Computed values

Within PBEsol, La2AgIn3 (P3m1) (at 1.5 GPa) is found to have an average DOS within approximately ±0.2 eV of the Fermi level of 0.311 states/eV per atom.
Within r²SCAN, Si<sub>2</sub>CGe (#156) (+2.4% biaxial strain in (0001), no Poisson relaxation) is found to have an average DOS within approximately ±0.2 eV of the Fermi level of 0.152 states/eV per atom, a mean Fermi speed of 4.017 10⁵ m/s, a Drude plasma energy ħω_p averaged over directions of 1.989 eV, a Drude ħω_p (ab-plane component) of 2.212 eV, an unscreened plasma frequency along c of 1.440 eV and a (ρλ)_avg over directions of 53.58 10⁻¹⁶ Ω m².
YRh<sub>3</sub>B<sub>2</sub> (#191) was studied in MS2, where its average DOS within approximately ±0.2 eV of the Fermi level equals 0.407 states/eV per atom.
Within WC, YCuPdIn (#216) is found to have an average DOS within approximately ±0.2 eV of the Fermi level of 0.589 states/eV per atom and a mean Fermi speed of 5.578 10⁵ m/s.
In<sub>2</sub>GaAs<sub>2</sub>Sb (#164) was studied in r²SCAN, where its average DOS within approximately ±0.2 eV of the Fermi level equals 0.429 states/eV per atom, its Drude plasma energy ħω_p averaged over directions equals 5.963 eV, its Drude ħω_p (ab-plane component) equals 6.123 eV, its unscreened plasma frequency along c equals 5.631 eV, its (ρλ)_avg over directions equals 13.59 10⁻¹⁶ Ω m² and its basal-plane ρλ equals 13.00 10⁻¹⁶ Ω m².
η-Ti<sub>3</sub>N<sub>2</sub> (#166) was studied in r²SCAN, where its average DOS within approximately ±0.2 eV of the Fermi level equals 0.408 states/eV per atom, its Drude plasma energy ħω_p averaged over directions equals 2.751 eV, its Drude ħω_p (ab-plane component) equals 2.436 eV, its unscreened plasma frequency along c equals 3.291 eV, its (ρλ)_avg over directions equals 21.35 10⁻¹⁶ Ω m² and its basal-plane ρλ equals 25.47 10⁻¹⁶ Ω m².
ZrPdNiAl (F-43m) was studied in mBEEF, where its average DOS within approximately ±0.2 eV of the Fermi level equals 0.698 states/eV per atom and its mean Fermi speed equals 3.988 10⁵ m/s.
Within rev-vdW-DF2, MgYSn<sub>2</sub> (#139) is found to have an average DOS within approximately ±0.2 eV of the Fermi level of 0.451 states/eV per atom and a mean Fermi speed of 6.346 10⁵ m/s.
Within BEEF-vdW, Ca<sub>2</sub>Ag<sub>2</sub>Al (#71) is found to have an average DOS within approximately ±0.2 eV of the Fermi level of 0.442 states/eV per atom.
V<sub>5</sub>Ru (#65) (biaxial ε<sub>∥</sub> = -1.5%, (100) plane) was studied in PBEsol, where its average DOS within approximately ±0.2 eV of the Fermi level equals 0.893 states/eV per atom, its strain-induced change in total energy equals 5.438 meV per atom and its average in-plane stress (tensile positive) equals -4.817 GPa.
Ba<sub>2</sub>AgCu<sub>2</sub> (#166) was studied in HSE12 (remark: doubtful), where its average DOS within approximately ±0.2 eV of the Fermi level equals 0.510 states/eV per atom.
AuGeAs<sub>2</sub> (#12) (at 5 GPa) was studied in PBEsol, where its average DOS within approximately ±0.2 eV of the Fermi level equals 0.332 states/eV per atom and its mean Fermi speed equals 9.262 10⁵ m/s.
Within LDA, ZrTaN<sub>2</sub> (#164) is found to have an average DOS within approximately ±0.2 eV of the Fermi level of 0.395 states/eV per atom and a mean Fermi speed of 5.076 10⁵ m/s.
Within HSE12, L12 ScIr<sub>3</sub> is found to have an average DOS within approximately ±0.2 eV of the Fermi level of 0.586 states/eV per atom and a mean Fermi speed of 6.440 10⁵ m/s.
ordered Nb<sub>0.5</sub>Ta<sub>1.5</sub>Si (#42) was studied in r²SCAN, where its average DOS within approximately ±0.2 eV of the Fermi level equals 0.531 states/eV per atom and its (ρλ)_avg over directions equals 19.18 10⁻¹⁶ Ω m².
Within r2SCAN-L, Mo<sub>2</sub>B<sub>3</sub> (#44) is found to have an average DOS within approximately ±0.2 eV of the Fermi level of 0.341 states/eV per atom.
Within PBEsol, HfZrPt<sub>2</sub>Ga<sub>4</sub> (#38) (at 8 GPa) is found to have an average DOS within approximately ±0.2 eV of the Fermi level of 0.357 states/eV per atom.
CaAlGa3 (I-4m2) was studied in PBEsol, where its average DOS within approximately ±0.2 eV of the Fermi level equals 0.260 states/eV per atom, its Drude plasma energy ħω_p averaged over directions equals 5.105 eV, its Drude ħω_p (ab-plane component) equals 5.836 eV, its unscreened plasma frequency along c equals 3.171 eV, its (ρλ)_avg over directions equals 17.02 10⁻¹⁶ Ω m² and its basal-plane ρλ equals 13.37 10⁻¹⁶ Ω m².
Within LDA, Hf<sub>3</sub>TiCN<sub>3</sub> (#123) (in the Hf<sub>3</sub>ZrCN<sub>3</sub> lattice) is found to have an average DOS within approximately ±0.2 eV of the Fermi level of 0.325 states/eV per atom.
Ti<sub>2</sub>V<sub>3</sub>CN<sub>4</sub> (#187) (in the Ti<sub>2</sub>Nb<sub>3</sub>CN<sub>4</sub> lattice) was studied in LDA, where its average DOS within approximately ±0.2 eV of the Fermi level equals 0.753 states/eV per atom and its largest local spin magnetic moment μ<sub>spin</sub> equals 0.004 Bohr magnetons.
Within HSE06, Mo6RuCo (Pm-3) is found to have an average DOS within approximately ±0.2 eV of the Fermi level of 0.569 states/eV per atom, a near-E<sub>F</sub> spin polarization of 3.13 % and a largest local spin magnetic moment μ<sub>spin</sub> of 2.258 Bohr magnetons.
Within HSE06, ZnNi<sub>2</sub>In (#25) (in the ZnPt<sub>2</sub>In lattice) is found to have an average DOS within approximately ±0.2 eV of the Fermi level of 0.367 states/eV per atom and a mean Fermi speed of 8.031 10⁵ m/s.
Within OFR2, In2BiSe (R-3m) (on the lattice of In2BiTe) is found to have an average DOS within approximately ±0.2 eV of the Fermi level of 0.436 states/eV per atom and a mean Fermi speed of 8.026 10⁵ m/s.
Within AM05, Zr<sub>3</sub>In<sub>2</sub>Al (#123) is found to have an average DOS within approximately ±0.2 eV of the Fermi level of 0.769 states/eV per atom.
Within PBEsol, B2 RuAl (Pm-3m) (+3% shear strain between [001] and [110]) is found to have an average DOS within approximately ±0.2 eV of the Fermi level of 0.779 states/eV per atom, a mean Fermi speed of 5.638 10⁵ m/s, a strain-induced change in total energy of 5.081 meV per atom and a tangential stress of 4.136 GPa.
Within PBEsol, RbF<sub>2</sub> (#139) (+3% uniaxial deformation along [100]) is found to have an average DOS within approximately ±0.2 eV of the Fermi level of 1.232 states/eV per atom, a mean Fermi speed of 1.543 10⁵ m/s, a strain-induced change in total energy of 1.266 meV per atom and a uniaxial stress (+ tensile, − compressive) of 0.811 GPa.
ordered RuGe<sub>0.5</sub>Si<sub>0.5</sub> (#225) was studied in LDA, where its average DOS within approximately ±0.2 eV of the Fermi level equals 0.173 states/eV per atom and its mean Fermi speed equals 8.593 10⁵ m/s.
WPtAg (#129) (biaxial ε<sub>∥</sub> = +1.2%, (001) plane) was studied in r2SCAN+D3(BJ)-ATM+SOC, where its average DOS within approximately ±0.2 eV of the Fermi level equals 0.393 states/eV per atom, its strain-induced change in total energy equals 5.228 meV per atom and its average in-plane stress (tensile positive) equals 4.309 GPa.
Within PBEsol, Cu2TiAs2 (P-3m1) (on the lattice of Cu2HfAs2) is found to have an average DOS within approximately ±0.2 eV of the Fermi level of 0.302 states/eV per atom.
YTiRuAg (#99) was studied in r²SCAN, where its average DOS within approximately ±0.2 eV of the Fermi level equals 0.853 states/eV per atom, its mean Fermi speed equals 3.041 10⁵ m/s, its Drude plasma energy ħω_p averaged over directions equals 3.850 eV, its Drude ħω_p (ab-plane component) equals 3.959 eV, its (ρλ)_avg over directions equals 12.06 10⁻¹⁶ Ω m² and its basal-plane ρλ equals 11.47 10⁻¹⁶ Ω m².
BaPt<sub>3</sub> (#166) (ε = -4.5% along [11-20], all other strain components zero) was studied in r²SCAN, where its average DOS within approximately ±0.2 eV of the Fermi level equals 0.545 states/eV per atom, its mean Fermi speed equals 5.611 10⁵ m/s, its strain-induced change in total energy equals 41.69 meV per atom and its uniaxial stress (+ tensile, − compressive) equals -12.32 GPa.
Within HSEsol+SOC, TaSi (#62) is found to have an average DOS within approximately ±0.2 eV of the Fermi level of 0.402 states/eV per atom.